We ran optB86b-vdW on Ag1 Cl4 Li3 in R3m (+2% biaxial strain in the (0001) plane) and found that its calculated bandgap energy is 2.67 eV. When Br2 Hg1 I2 Zr2 in C2/m is calculated with HSE06 (remark: doubtful: it relaxed to a cell whose proportions differ from the given one's by over 8%), the mean atomic volume is 36.7 Å³ per atom. We ran LDA on Hf1 Ir2 Mg1 in Immm and found that its calculated bandgap energy is 0.00 eV. When ZrTiPt2Cu2In2 in P-4m2 is calculated with HSE06, the stiffness matrix element C33 is 180.8 GPa, the stiffness matrix element C44 is 59.45 GPa, the Poisson's ratio (Voigt–Reuss–Hill average) is 0.383, the vL (polycrystal) is 4.331 km s⁻¹, the S-wave velocity of the polycrystalline material is 1.887 km s⁻¹ and the Debye temperature ΘD from the average sound velocity is 249.1 K.